First-principles data

RhF<sub>4</sub> (space group Fdd2, no. 43) was studied in PBEsol+U, where its ε<sub>s</sub> equals 5.0.